Simulation summary

With r2SCAN, we obtain for LiLuSn (P63mc) (crystal structure from r2SCAN) a Fermi velocity averaged over the Fermi surface of 4.73 ×10⁵ m/s.
Calculations on NbIrSi (Pnma) (r2SCAN-relaxed structure, b < a < c) with r2SCAN yield a Fermi velocity averaged over the Fermi surface of 3.34 ×10⁵ m/s.
With LAK, we obtain for BaMg2Pb2 (P4/nmm) (crystal structure from r2SCAN) a Fermi velocity averaged over the Fermi surface of 11.3 ×10⁵ m/s.
With HSE06, we obtain for Zr2Cu (C2/m) (r²SCAN geometry, b < c < a setting) a Fermi velocity averaged over the Fermi surface of 3.35 ×10⁵ m/s.
Calculations on ScRh6P4 (P-6) (crystal structure from r2SCAN) with LAK yield a Fermi velocity averaged over the Fermi surface of 2.68 ×10⁵ m/s.
With PBEsol, we obtain for Li7Sn2 (Cmmm) (at the r2SCAN equilibrium geometry, lattice constants ordered c < a < b) a Fermi velocity averaged over the Fermi surface of 5.67 ×10⁵ m/s.
With PBEsol, we obtain for cubic perovskite SrNbO3 (crystal structure from r2SCAN) a Fermi velocity averaged over the Fermi surface of 7.03 ×10⁵ m/s.
Calculations on TiRe (Pm-3m) (crystal structure from r2SCAN) with LAK yield a Fermi velocity averaged over the Fermi surface of 7.33 ×10⁵ m/s.